Simulation summary

rubidium hafnium telluride (Rb4HfTe4) (I-42m)
functional: PBEsol
hole effective mass (harmonic mean over directions): 2.100 mₑ

C6H2F4O2 (P21/c)
functional: r2SCAN+D3(BJ)
remark: doubtful
hole effective mass (harmonic mean over directions): 7.787 mₑ

C5FeO5 (C2/c), at 1.5 GPa
functional: LDA+U
remark: doubtful
hole effective mass (harmonic mean over directions): 5.008 mₑ

Ca2CrO3I (P4/nmm)
functional: r2SCAN+rVV10
hole effective mass (harmonic mean over directions): 3.204 mₑ
G_Hill: 36.39 GPa
Young's modulus E in the Hill approximation: 89.71 GPa
stiffness matrix element C11: 187.9 GPa
stiffness matrix element C12: 51.52 GPa
stiffness matrix element C13: 20.03 GPa

RbK2Cu3P2 (R-3m), +2.25% uniaxial strain along [11-20], other dimensions held
functional: r²SCAN
hole effective mass (harmonic mean over directions): 0.874 mₑ
strain energy: 1.697 meV/atom
applied uniaxial stress (σ > 0 for tension): 0.992 GPa

IrF3 (iridium(III) fluoride) (R-3c)
functional: optB88-vdW
hole effective mass (harmonic mean over directions): 2.176 mₑ

orthorhombic indium orthovanadate, +3% equibiaxial strain in (001)
functional: HSE06
remark: doubtful
hole effective mass (harmonic mean over directions): 1.945 mₑ

GePtO4 (I41md)
functional: PBEsol
hole effective mass (harmonic mean over directions): 1.783 mₑ

lead magnesium selenide (PbMgSe2) (Amm2)
functional: TASK
hole effective mass (harmonic mean over directions): 0.183 mₑ

PbVS3 (Cmc21)
functional: r²SCAN
remark: doubtful
hole effective mass (harmonic mean over directions): 3.486 mₑ

HgMg7S6Se2 (P3m1)
functional: r2SCAN+rVV10
hole effective mass (harmonic mean over directions): 0.526 mₑ

Ge2OF2 (P42/nmc)
functional: PBEsol
hole effective mass (harmonic mean over directions): 0.858 mₑ